| compound | space group | theory | remark | volume [Å³/atom] |
|---|---|---|---|---|
| Ni2Pd2Cu | Cmcm, orthorhombic | DFT-HSE06 | doubtful: the cell isn't fully relaxed | 13.3 |